Calculated properties

Compound; Case; Method; Remark; E_f at the most stable site (q = 0) [eV]
oxygen vacancy point defect in non-crystalline InGaZnO4; E_F at CBM, ½O2 as reference state, 168-atom structure no. 5; HISS; "a learned potential made the glass; not checked against measurements"; 3.32